DFT results

[rev-vdW-DF2] subsurface interstitial O under the Pd(111) surface, the most weakly bound atom of an adsorbed layer of 10.1 O atoms/nm² (6 per cell), with the others left on the surface, most stable site 2.15 to 4.3 Å deep: lowest of three vibrational eigenfrequencies with only the O atom free to move = 494 cm^-1, wavenumber ν̃ of the second highest of three localised oxygen vibrations in a static lattice = 508 cm^-1, ν_max(O) (highest of 3 modes, fixed host) = 515 cm^-1
[r2SCAN] additional O atom in a-Pd80Si20, in one cell, at the most stable site, with nearby atoms Si 1.65, Pd 2.22, Pd 2.23, Pd 2.33 Å away (remark: a learned potential made the glass): vibration frequency of the softest of the three oxygen modes in a static host = 250 cm^-1, frozen-host O vibrational frequency ν2 (second of three in ascending order) = 297 cm^-1, oxygen vibrational wavenumber in the fixed host (highest of three modes) = 647 cm^-1
[rev-vdW-DF2] transition state for diffusion of O into the TiN(100) surface, between the most favorable on-surface site and the most favorable site in the first 2.15 Å below the surface, 1.4 O atoms/nm²: O local-mode frequency, lower of two normal to the migration path, host frozen = 396 cm^-1, wavenumber ν̃ of the higher of two localised O modes across the path in a static lattice = 542 cm^-1
[r2SCAN] additional O atom in a-Ni60Nb40, single model cell, deepest site, distances to Nb of 2.14, 2.18, 2.25, 2.26, 2.26, 2.72 Å (remark: a most stable site has a host atom moved to another place, and a lower one may have been missed; a learned potential made the glass): vibration frequency of the softest of the three oxygen modes in a static host = 293 cm^-1, frozen-host O vibrational frequency ν2 (second of three in ascending order) = 336 cm^-1, oxygen vibrational wavenumber in the fixed host (highest of three modes) = 382 cm^-1